r2SCAN on HSE06 geometries run on monoclinic HfO2 (space group P21/c), C on O's site next to interstitial F, charge 0, spin 1/2, on the O site with 3 Hf at a mean 2.08 Å, about C1 symmetry, nucleus: O with 4 Hf at 2.10 to 2.26 Å, 2.72 Å from the atom with the most spin (remark: a lower, rearranged state exists; in a test radical the isotropic part was over 25% off the all-electron value) finished: isotropic ¹⁷O hyperfine coupling a = -17.9 MHz, axial ¹⁷O hyperfine coupling b (A∥ = a + 2b) = -3.71 MHz
DFT-HSE06 run on alpha-quartz silica, Si-site Au, charge +1, spin 1, about C1 symmetry, nucleus: O with 2 Si at 1.60 to 1.63 Å, 4.17 Å from the atom with the most spin finished: isotropic ¹⁷O hyperfine coupling a = -0.38 MHz, axial ¹⁷O hyperfine coupling b (A∥ = a + 2b) = -4.45 MHz, quadrupole coupling eQVzz/h of ¹⁷O = -4.69 MHz, field-gradient asymmetry η = 0.58, net spin on the atom (in its Voronoi cell) = 0.048 electrons, net s spin on the atom (in its PAW sphere) = 0.001 electrons
DD-PBE0 on HSE06 geometries run on alpha-Al2O3 (space group R-3c), Cu on Al's site, charge +1, spin 1/2, about C1 symmetry, nucleus: O with 1 Cu at 1.89 Å and 3 Al at 1.90 to 2.03 Å, 1.89 Å from the atom with the most spin finished: isotropic ¹⁷O hyperfine coupling a = -6.32 MHz, axial ¹⁷O hyperfine coupling b (A∥ = a + 2b) = 10.4 MHz, quadrupole coupling eQVzz/h of ¹⁷O = -8.61 MHz, net spin on the atom (in its Voronoi cell) = -0.068 electrons